Simulation summary

Hf2TaN4 in Fd-3m / DFT-r2SCAN / λ at the reflectance dip 630 nm / R at the reflectance dip 9 %
HfNiCuAl in P-6m2 / DFT-r2SCAN / lightness (L*) 73 / CIELAB a* (+ red, − green) 0.00 / CIELAB yellow-blue coordinate b* -1 / C* (CIELAB color) 1